DFT results

formula; symmetry; case; functional; E_rel (reference: Pm ordering, 50% unlike pairs) [meV per atom]
In3GaAl2N6; Pm; Pm order with 38% unlike pairs; r2SCAN; -0.199